Calculated properties

According to DFT (PBEsol), SnPb2Si3Ge6 (P31m) (-2.4% biaxial strain in the (0001) plane, other dimensions held) has a lowest ω$_{opt}$(Γ) (< 0 if imaginary) of 31.44 1/cm.